[r2SCAN] LiUTa2N4 (space group P2/m): minimum Ta–N interatomic distance = 2.14 Å, minimum Li–N interatomic distance = 2.18 Å, minimum U–N interatomic distance = 2.27 Å
[r2SCAN] LaMnGa4 (space group Cmcm): maximum sphere-projected spin moment = 3.43 μB